DFT results

Compound	Space group	Method	Remark	Energy relative to the F-43m ordering [meV per atom]
CsKAgInCl6	P42/mmc	WC	doubtful: it includes the strain energy of another functional's geometry	-0.783
AlInSb2	Ima2	revTPSS	doubtful: it includes the strain energy of another functional's geometry	-3.464
ZrNF	P-43m	GGA-PBEsol	-	-123.8
BaPbTiSnO6	P4/nmm	PBE0	doubtful: it includes the strain energy of another functional's geometry	-1.021
CuLiS	P4/nmm	r²SCAN	-	26.57
BaPbZrNbO6	P42/mmc	GGA-PBE	doubtful: it includes the strain energy of another functional's geometry	2.508
CsRbNaScF6	P42/mmc	GGA-PBE	-	-0.788
ZrHfSrBaO6	P4/nmm	optB88-vdW	doubtful: it includes the strain energy of another functional's geometry	0.450